Computed values

We ran r2SCAN+rVV10 on the reaction O-H* + Mn(iPr-amd)2 → O-Mn(iPr-amd)* + HiPr-amd (first ligand exchange; iPr-amd = N,N'-diisopropylacetamidinato) on hydroxyl-covered α-Al2O3(0001) surface bearing 15.3 bridging OH groups nm⁻² (in-plane supercell area 1.37 nm²) and found that its formed Mn-O bond length in the final state (FS) is 2.17 Å.